DFT results

We ran r2SCAN + Kubo-Greenwood on PBEsol geometries on F randomly substituted for Ru in cubic RuAl (No. 221) (11.8 per 100 lattice sites, or 24% of the Ru sites, atoms at rest, averaged over directions) (remark: the lattice partly rebuilt itself on relaxing) and found that its residual resistivity is 158 μΩ cm and its residual resistivity per defect concentration is 13 μΩ cm per % of sites.
We ran LDA + Kubo-Greenwood on PBEsol geometries on randomly placed Mg atoms on Ta sites in Ta (Im-3m) (12.0 per 100 lattice sites, atoms at rest, averaged over directions) and found that its residual resistivity is 55.4 μΩ cm and its residual resistivity per defect concentration is 4.6 μΩ cm per % of sites.